ωB97M-V/SMD//B3LYP-D4 with no outer waters gives the [Ru(CH3S)(H2O)5]2+ cation in aqueous media (octahedral, doublet, ligand bound by 1 thiol S; ligand, in any protonation state: methanethiolate) a Wiberg bond order from Ru to the ligand's thiol S of 1.16, a lowest Wiberg bond order from Ru to water of 0.20 and a highest Wiberg bond order from Ru to water of 0.33.